DFT results

[ωB97X-D3(BJ)] the transition state of the gas-phase protolysis Hf(CH3O)4 + N2H4 → Hf(NH2NH)(CH3O)3 + CH3OH, singlet path: Hf-O distance (breaking bond) = 2.27 Å, Hf-O Mayer bond order (breaking bond) = 0.42, H-N distance (breaking bond) = 1.31 Å, H-N Mayer bond order (breaking bond) = 0.43, Hf-N distance (forming bond) = 2.27 Å, Hf-N Mayer bond order (forming bond) = 0.80
[B3LYP-D4/C-PCM] the second intermediate in the aqueous cleavage of the Hf-O bond of Hf(OH)3-OY(OH)2(H2O) (a cluster model of doped or mixed HfO2) by H3PO4, 3 further explicit waters, etchant at 1 mol/L, a path on which the metal first binds the new group; at this point: with the bond whole and a new group other than water on the metal: Hf-O distance (bond to the leaving group) = 2.391 Å
[B3LYP-D4/C-PCM] the intermediate in the aqueous cleavage of the Hf-O bond of Hf(OH)3-OTi(OH)3 (a cluster model of doped or mixed HfO2) by F⁻, 3 further explicit waters, etchant at 1 mol/L, a path on which the metal first binds the new group; at this point: with the bond whole and a new group other than water on the metal: Hf-O distance (bond to the leaving group) = 2.089 Å, Hf-F distance (new bond) = 2.024 Å, angle between the new bond and the bond to the leaving group = 174 degrees
[B3LYP-D4/C-PCM] third intermediate of the wet etch of HfO2 by aqueous H3PO4, for cleavage of the Hf-O bond of the cluster Hf(OH)3-OHf(OH)3, no further explicit waters, etchant at 1 mol/L, a path on which the metal first binds the new group; at this point: with the bond whole and a new group other than water on the metal: Hf-O distance (bond to the leaving group) = 2.318 Å